Within hybrid DFT (HSE06), CoMnPbZr [F$\bar{4}$3m, cubic] (remark: not the ground state; doubtful: the cells may be in different spin or electronic states, so their differences needn't come from the stated change) is found to have a total magnetic moment per atom of 1.14 μ_B/atom.